Simulation summary

Q: What does WC give for orthorhombic CoMoSi (No. 38) (+1% [001] uniaxial strain)?
A: The DOS within ~0.4 eV of E_F is 0.685 states/eV per atom.

Task: estimate the DFT (PBEsol) result for Zr4Al3C6 (P63/mmc) (at 10 GPa).
Answer: DOS within ~0.4 eV of E_F 0.095 states/eV per atom

Q: What does DFT (r2SCAN) give for cubic Ti₄CuLiS₈ (No. 216) (+1% [111] uniaxial strain) (remark: doubtful)?
A: The DOS within ~0.4 eV of E_F is 0.477 states/eV per atom.

Task: estimate the revPBE result for orthorhombic SbB₅N₆ (No. 38).
Answer: DOS within ~0.4 eV of E_F 0.193 states/eV per atom